Calculated properties

## ordered Sc<sub>0.2</sub>In<sub>0.8</sub>N (space group I-4m2, #119)
hybrid DFT (HSE06) results
atomic volume: 15.2 Å^3/atom